DFT results

## (1 0 0) monoclinic W$_2$NiP$_3$ surface (space group C2/m), 12.1 Å thick
rev-vdW-DF2 results
vacuum work function: 4.83 eV

## MnCo (space group Pmma), (100) surface, 7.8 Å film
LDA results
vacuum work function: 5.56 eV

## (11-20) rhombohedral ordered InAs$_{0.2}$Sb$_{0.8}$ surface (space group R-3m), 4.2 Å thick
HSE06 results
vacuum work function: 4.58 eV

## Ni$_2$Sn$_3$, (0001) surface slab, ≈12 Å thick, Sn → Ge substitution at the outermost Sn sites
HSE12s results
vacuum work function: 4.56 eV